Simulation summary

ZrTiCr2Ge2(10-12) slab [P-62m] by r²SCAN => E_surf 1.97 J/m²
Be4SiN4(10-10) slab [P6_3mc] by r²SCAN => E_surf 1.82 J/m²
antimony arsenide(100) slab [Pbam] by r2SCAN+rVV10 => E_surf 0.24 J/m²
Hf4Ir3Cu(011) slab [Pm] by r²SCAN => E_surf 2.09 J/m²
TiW4Si3(111) slab [I4/mcm] by r²SCAN => E_surf 2.51 J/m²
Cu3GaTe4 [I-42m], (101) surface by r2SCAN+rVV10 => E_surf 0.59 J/m²
Cs6O(NO3)(N3)3(10-11) slab [R-3c] by r2SCAN+rVV10 => E_surf 0.15 J/m²
LiGe(11-23) slab [R-3m] by r²SCAN => E_surf 0.42 J/m²
CoRu [P63/mmc], (20-21) surface by r²SCAN => E_surf 2.47 J/m²
Pd6VSe2S6(11-20) slab [R3] by r²SCAN (remark: may be polar) => E_surf 0.71 J/m²
platinum(II) sulfate(100) slab [P4_2/m] by r²SCAN (remark: may be polar) => E_surf 0.92 J/m²
BeB9O13(OH)3 [P1], (101) surface by r²SCAN => E_surf 0.48 J/m²
CaAlIO6(0001) slab [P312] by r²SCAN => E_surf 1.09 J/m²
KNbMoO6(120) slab [P4_1] by r2SCAN+rVV10 (remark: perhaps lowered by a distortion) => E_surf 0.76 J/m²
Mg2TaN3(103) slab [Fddd] by r²SCAN => E_surf 1.27 J/m²
full-Heusler Fe2TiGe(110) slab, spin-restricted by r²SCAN => E_surf 2.67 J/m²